Q: What does DFT-HSE06 give for the Ti_i defect in Ge (at the measured lattice, charge +2, spin 1, about C3v symmetry, nucleus: Ge with 4 Ge at 2.44 to 2.52 Å and 1 Ti at 2.92 Å, 2.92 Å from the atom with the most spin, mean of 3 alike) (remark: the isotropic part lacks core polarization)?
A: The principal ⁷³Ge hyperfine value (smallest in size) is 0.44 MHz, the principal ⁷³Ge hyperfine value (middle in size) is 0.72 MHz and the principal ⁷³Ge hyperfine value (largest in size) is -5.20 MHz.